Computed values

clean tungsten (110) surface, (cyclopentadienyl)tris(dimethylamido)hafnium adsorbed on a full inhibitor layer of benzaldehyde (bound by benzaldehyde → C7H5O* + ½ H2; 2.0 per nm²), 1.48 nm² cell by transition-state theory on r2SCAN+rVV10 (remark: not checked against measurements; with estimated vibrations) => Arrhenius activation energy of molecular desorption (250 °C) 0.88 eV, log10 of the prefactor of molecular desorption in s⁻¹ (250 °C) 19.1, log10 of the rate constant of molecular desorption in s⁻¹ (150 °C) 8.6, log10 of the rate constant of molecular desorption in s⁻¹ (250 °C) 10.6, log10 of the rate constant of molecular desorption in s⁻¹ (350 °C) 12.0
amorphous SiO2 with 4.1×10¹⁴ OH/cm², tetrakis(tert-butoxo)hafnium adsorbed on a full inhibitor layer of acetic acid (bound by AcOH + OH* → C2H3O2* + H2O; 3.4 per nm²), 1.45 nm² cell by transition-state theory on optB88-vdW//r2SCAN+rVV10 (remark: not checked against measurements; one patch of a glass that a learned potential made; the slab has a lower form; with estimated vibrations) => Arrhenius activation energy of molecular desorption (250 °C) 1.53 eV, log10 of the rate constant of molecular desorption in s⁻¹ (150 °C) 4.6, log10 of the rate constant of molecular desorption in s⁻¹ (250 °C) 8.1, log10 of the rate constant of molecular desorption in s⁻¹ (350 °C) 10.4
clean copper (111) surface, H2O adsorbed on a full inhibitor layer of hexafluoroacetylacetone (enol) (bound by Hhfac → C5HO2F6* + ½ H2; 2.7 per nm²), 1.48 nm² cell by transition-state theory on r2SCAN+rVV10 (remark: this method missed its lab check on layers' densities and losses; includes a rearrangement of the surface) => Arrhenius activation energy of molecular desorption (250 °C) 0.51 eV, log10 of the prefactor of molecular desorption in s⁻¹ (250 °C) 17.1, log10 of the rate constant of molecular desorption in s⁻¹ (150 °C) 11.1, log10 of the rate constant of molecular desorption in s⁻¹ (250 °C) 12.2, log10 of the rate constant of molecular desorption in s⁻¹ (350 °C) 13.0
β-Si3N4(0001) slab carrying 6.0 OH and 6.0 NH surface groups per nm², aniline adsorbed, 1.50 nm² cell by transition-state theory on optB88-vdW//r2SCAN+rVV10 (remark: not checked against measurements; the slab has a lower form) => Arrhenius activation energy of molecular desorption (250 °C) 0.74 eV, log10 of the rate constant of molecular desorption in s⁻¹ (150 °C) 8.2, log10 of the rate constant of molecular desorption in s⁻¹ (250 °C) 9.9, log10 of the rate constant of molecular desorption in s⁻¹ (350 °C) 11.1, log10 of the rate constant of molecular desorption in s⁻¹ (450 °C) 11.9
bare Ru(0001), AlCl3 adsorbed on a full inhibitor layer of (dimethylamino)trimethylsilane (bound by SiMe3(NMe2) → SiC5H14N* + ½ H2; 1.9 per nm²), 1.57 nm² cell by transition-state theory on optB88-vdW//r2SCAN+rVV10 (remark: not checked against measurements; the inhibitors move aside, over an unknown barrier; with estimated vibrations) => Arrhenius activation energy of molecular desorption (250 °C) 1.37 eV, log10 of the rate constant of molecular desorption in s⁻¹ (150 °C) 0.1, log10 of the rate constant of molecular desorption in s⁻¹ (250 °C) 3.3, log10 of the rate constant of molecular desorption in s⁻¹ (350 °C) 5.4
amorphous HfO2 with 6.7 OH per nm², tetrakis(dimethylamido)hafnium adsorbed on a full inhibitor layer of bis(dimethylamino)dimethylsilane (bound by SiMe2(NMe2)2 + H* → SiC4H12N* + C2H7N; 1.7 per nm²), 1.19 nm² cell by transition-state theory on ωB97M-V//r2SCAN+rVV10 (remark: not checked against measurements; one patch of a glass that a learned potential made; with estimated vibrations) => Arrhenius activation energy of molecular desorption (250 °C) 0.93 eV, log10 of the rate constant of molecular desorption in s⁻¹ (150 °C) 8.0, log10 of the rate constant of molecular desorption in s⁻¹ (250 °C) 10.1, log10 of the rate constant of molecular desorption in s⁻¹ (350 °C) 11.6
bare TiN(100), Mo(C6H6)2 adsorbed on a full inhibitor layer of aniline (bound by aniline → C6H6N* + ½ H2; 4.5 per nm²), less one molecule per cell,, 1.78 nm² cell by transition-state theory on optB88-vdW//r2SCAN+rVV10 (remark: not checked against measurements; a structure isn't fully relaxed; with estimated vibrations) => Arrhenius activation energy of molecular desorption (250 °C) 0.87 eV, log10 of the rate constant of molecular desorption in s⁻¹ (150 °C) 6.1, log10 of the rate constant of molecular desorption in s⁻¹ (250 °C) 8.1, log10 of the rate constant of molecular desorption in s⁻¹ (350 °C) 9.4
hydroxylated m-ZrO2(-111) surface (4.5 bridging OH/nm²), MoO2Cl2 adsorbed on a full inhibitor layer of aniline (bound by aniline + OH* → C6H6N* + H2O; 2.3 per nm²), 1.33 nm² cell by transition-state theory on HSE06-D3(BJ)//r2SCAN+rVV10 (remark: not checked against measurements; with estimated vibrations) => Arrhenius activation energy of molecular desorption (400 °C) 2.24 eV, log10 of the rate constant of molecular desorption in s⁻¹ (250 °C) -2.9, log10 of the rate constant of molecular desorption in s⁻¹ (400 °C) 1.9, log10 of the rate constant of molecular desorption in s⁻¹ (550 °C) 5.0
amorphous Al2O3 with 7.2 OH per nm², Mo(CO)6 adsorbed on a full inhibitor layer of butanoic acid (bound by nPrCOOH + OH* → C4H7O2* + H2O; 4.5 per nm²), 1.11 nm² cell by transition-state theory on ωB97M-V//r2SCAN+rVV10 (remark: not checked against measurements; one patch of a glass that a learned potential made; the slab has a lower form; with estimated vibrations) => Arrhenius activation energy of molecular desorption (250 °C) 0.42 eV, log10 of the rate constant of molecular desorption in s⁻¹ (150 °C) 11.3, log10 of the rate constant of molecular desorption in s⁻¹ (250 °C) 12.3, log10 of the rate constant of molecular desorption in s⁻¹ (350 °C) 13.0
clean molybdenum (110) surface, MoO2Cl2 adsorbed on a full inhibitor layer of ethanol (bound by EtOH → C2H5O* + ½ H2; 5.9 per nm²), 1.54 nm² cell by transition-state theory on rev-vdW-DF2//r2SCAN+rVV10 (remark: not checked against measurements; it binds more strongly between the inhibitors; the adsorbed precursor is ionized, so this holds only at about one per cell; with estimated vibrations) => Arrhenius activation energy of molecular desorption (400 °C) 0.90 eV, log10 of the rate constant of molecular desorption in s⁻¹ (250 °C) 7.8, log10 of the rate constant of molecular desorption in s⁻¹ (400 °C) 9.7, log10 of the rate constant of molecular desorption in s⁻¹ (550 °C) 10.9
amorphous TiO2 with 4.1×10¹⁴ OH/cm², HfCl4 adsorbed on a full inhibitor layer of acetylacetone (enol) (bound by Hacac + OH* → C5H7O2* + H2O; 2.0 per nm²), 1.46 nm² cell by transition-state theory on HSE06-D3(BJ)//r2SCAN+rVV10 (remark: not checked against measurements; one patch of a glass that a learned potential made; with estimated vibrations) => Arrhenius activation energy of molecular desorption (250 °C) 2.14 eV, log10 of the rate constant of molecular desorption in s⁻¹ (150 °C) -7.1, log10 of the rate constant of molecular desorption in s⁻¹ (250 °C) -2.2, log10 of the rate constant of molecular desorption in s⁻¹ (350 °C) 1.1